Simulation summary

## reaction of the HF2⁻ anion with Si(OH)F2–OSiH3 (model compound for SiO2) that cleaves the Si–O linkage in water, 6 added explicit waters, c(etchant) = 1 mol/L, along the associative path
LC-ωPBE-D3(BJ)/SMD//B3LYP-D4 results
remark: this method missed its lab check; in ωB97M-V/SMD it lies below a neighboring minimum, so is no barrier from that side
Gibbs energy of the third transition state relative to the separated reactants (H transfer, 25 °C): -5.8 kJ/mol

## the aqueous cleavage of the Si-H bond of SiH2(SiH3)-H (a cluster model of silicon) by OH⁻, 3 further explicit waters, etchant at 1 mol/L, associative path
DLPNO-CCSD(T)/CBS//B3LYP-D4 plus ωB97M-V/SMD solvation results
remark: this method missed its lab check; in ωB97M-V/SMD it lies below a neighboring minimum, so is no barrier from that side
Gibbs energy of the third transition state relative to the separated reactants (H transfer, 25 °C): 58.3 kJ/mol

## Zr-N bond-breaking reaction in wet etching of an oxidized zirconium nitride surface (modeled as the cluster Zr(OH)3-NHZr(OH)3) by aqueous HF2⁻, 3 additional explicit water molecules, 1 M etchant, pathway in which the metal first binds the incoming group
LC-ωPBE-D3(BJ)/SMD//B3LYP-D4 results
remark: this method missed its lab check; no saddle was found, so a constrained structure stands in for it; includes the metal's uptake of water; the metal may hold too few waters; forms with a further bridge, which can be much lower, were left out
Gibbs energy of the third transition state relative to the separated reactants (Zr-N breaks, 25 °C): -139.2 kJ/mol

## bond-cleaving attack of HF, accompanied by H3PO4, on the Si–N bond of the Si3N4 cluster model Si(NH2)2(OH)-NHSiH3 in water, associative reaction path, 1 M etchant as a preformed complex, 3 added explicit waters
ωB97M-V/C-PCM//B3LYP-D4 results
remark: this method missed its lab check; in ωB97M-V/SMD it lies below a neighboring minimum, so is no barrier from that side
Gibbs energy of the third transition state relative to the separated reactants (2 H transfers, 25 °C): -60.4 kJ/mol

## Si–Si cleavage step in silicon wet etching by aqueous OH⁻ with N(CH3)4⁺ (cluster model SiH(SiH3)2-SiH3), associative reaction path, 1 M etchant as a preformed complex, 3 added explicit waters
ωB97M-V/SMD//B3LYP-D4 results
remark: this method missed its lab check; in ωB97M-V/SMD it lies below a neighboring minimum, so is no barrier from that side
Gibbs energy of the third transition state relative to the separated reactants (H transfer, 25 °C): 37.1 kJ/mol

## scission of the Si-N bond of Si(OH)3-NH2 (a Si3N4 model cluster) by OH⁻ in aqueous solution, 1 further explicit water, etchant at 1 mol/L, associative path
LC-ωPBE-D3(BJ)/SMD//B3LYP-D4 results
remark: this method missed its lab check; in ωB97M-V/SMD it lies below a neighboring minimum, so is no barrier from that side; with so few waters the separated reactants lie too high, so the etchant seems too reactive
Gibbs energy of the third transition state relative to the separated reactants (H transfer, 25 °C): -7.8 kJ/mol
Gibbs energy of the fourth transition state relative to the separated reactants (Si-N breaks, 25 °C): -2.8 kJ/mol

## Si-O cleavage by aqueous HF/CH3COOH in a Si(OH)F2-OSiH3 cluster representing SiO2, associative reaction path, 1 M etchant as a preformed complex, 3 added explicit waters
ωB97M-V/SMD//B3LYP-D4 results
remark: this method missed its lab check; no saddle was found, so a constrained structure stands in for it; in ωB97M-V/SMD it lies below a neighboring minimum, so is no barrier from that side
Gibbs energy of the third transition state relative to the separated reactants (Si-O breaks, 25 °C): 21.3 kJ/mol

## the aqueous cleavage of the Si-N bond of Si(NH2)3-NHSiH3 (a cluster model of silicon nitride) by water (helped by NH4⁺), 3 further explicit waters, etchant at 1 mol/L, associative path
PBE0-D3(BJ)/SMD//B3LYP-D4 results
remark: this method missed its lab check; in ωB97M-V/SMD it lies below a neighboring minimum, so is no barrier from that side
Gibbs energy of the third transition state relative to the separated reactants (H transfer, 25 °C): -27.8 kJ/mol

## H3PO4-induced splitting of Ga(OH)2(H2O)-AsH2 (GaAs model cluster) at its Ga–As bond under aqueous conditions, 3 additional explicit water molecules, 1 M etchant, pathway in which the metal first binds the incoming group
LC-ωPBE-D3(BJ)/SMD//B3LYP-D4 results
remark: this method missed its lab check; in ωB97M-V/SMD it lies below a neighboring minimum, so is no barrier from that side; includes the metal's uptake of water; the metal may hold too few waters
Gibbs energy of the third transition state relative to the separated reactants (Ga-As breaks, 25 °C): -9.3 kJ/mol

## aqueous cleavage of the Zn-O bond of Zn(OH)(H2O)2-OSn(OH)3 (a cluster model of an oxide of In, Ga, Zn or Sn, such as IGZO or ITO) by HF with H3O⁺, via initial addition of the incoming ligand to the metal, 1 M etchant as a preformed complex, 3 added explicit waters
LC-ωPBE-D3(BJ)/SMD//B3LYP-D4 results
remark: this method missed its lab check; no saddle was found, so a constrained structure stands in for it; includes the metal's uptake of water; the metal may hold too few waters; forms with a further bridge, which can be much lower, were left out
Gibbs energy of the third transition state relative to the separated reactants (Zn-O breaks, 25 °C): -112.8 kJ/mol

## Si–Si bond-breaking reaction between OH⁻ and SiH(GeH3)(SiH3)-SiH3, a cluster model for SiGe, in water, 3 added explicit waters, c(etchant) = 1 mol/L, along the associative path
ωB97M-V/C-PCM//B3LYP-D4 results
remark: this method missed its lab check; in ωB97M-V/SMD it lies below a neighboring minimum, so is no barrier from that side
Gibbs energy of the third transition state relative to the separated reactants (H transfer, 25 °C): 37.4 kJ/mol

## reaction of the F⁻ anion with the silicon nitride model compound Si(OH)2F-NHSiH3 to break the Si–N bond under aqueous conditions, 3 added explicit waters, c(etchant) = 1 mol/L, along the associative path
PBE0-D3(BJ)/SMD//B3LYP-D4 results
remark: this method missed its lab check; in ωB97M-V/SMD it lies below a neighboring minimum, so is no barrier from that side
Gibbs energy of the third transition state relative to the separated reactants (H transfer, 25 °C): 45.0 kJ/mol
Gibbs energy of the fourth transition state relative to the separated reactants (Si-N breaks, 25 °C): 34.5 kJ/mol